Within transition-state theory on rev-vdW-DF2//r²SCAN+rVV10, the reaction SiH3(NSi2H6) → SiH2(NSi2H6)* + H* at a full inhibitor layer of (dimethylamino)trimethylsilane (bound by SiMe3(NMe2) → SiC5H14N* + ½ H2; 2.0 per nm²), less one molecule per cell, on clean W(110) surface (1.48 nm² supercell, gas pressure 10 Pa) (remark: not checked against measurements; with estimated vibrations) is found to have a log10(k/s⁻¹) from the adsorbed state at 250 °C of 12.7.